{"compound": "Cu2PO4", "space_group": "C2/c, #15", "method": "r2SCAN", "mass per unit volume [g/cc]": 4.50, "ΔE vs. competing phases [meV/atom]": 56, "cohesive energy (E_coh) [eV/atom]": 4.71}
{"compound": "BaSrZr2O6", "space_group": "Fm-3m", "method": "r2SCAN", "mass per unit volume [g/cc]": 5.73, "ΔE vs. competing phases [meV/atom]": 29, "cohesive energy (E_coh) [eV/atom]": 6.79}
{"compound": "NaSbO", "space_group": "P21/m, #11", "method": "r2SCAN", "mass per unit volume [g/cc]": 4.76, "ΔE vs. competing phases [meV/atom]": 121, "cohesive energy (E_coh) [eV/atom]": 3.35, "N(E_F) [per eV per atom]": 0.02}
{"compound": "potassium strontium ruthenium arsenide (KSrRu4As4)", "space_group": "P4/mmm, #123", "method": "r2SCAN", "mass per unit volume [g/cc]": 6.65, "ΔE vs. competing phases [meV/atom]": -6, "cohesive energy (E_coh) [eV/atom]": 4.56, "N(E_F) [per eV per atom]": 0.37}
{"compound": "L12 Co3Ta", "method": "r2SCAN", "mass per unit volume [g/cc]": 12.54, "N(E_F) [per eV per atom]": 0.671, "expt.": "density 12.25 g/cm³ (α, Cu3Au type, X-ray density, metastable phase, X-ray diffraction)"}
{"compound": "Sr5Rh8Ge5", "space_group": "Amm2", "system": "no spin", "method": "r2SCAN", "mass per unit volume [g/cc]": 7.83, "cohesive energy (E_coh) [eV/atom]": 4.59, "N(E_F) [per eV per atom]": 0.55}
{"compound": "calcium magnesium oxide (Ca4MgO5)", "space_group": "R-3m, #166", "method": "r2SCAN", "mass per unit volume [g/cc]": 3.42, "ΔE vs. competing phases [meV/atom]": 57, "cohesive energy (E_coh) [eV/atom]": 5.54}
{"compound": "gamma''-NbNi3", "space_group": "I4/mmm", "system": "no spin", "method": "r2SCAN", "mass per unit volume [g/cc]": 9.26, "cohesive energy (E_coh) [eV/atom]": 5.37, "N(E_F) [per eV per atom]": 0.383}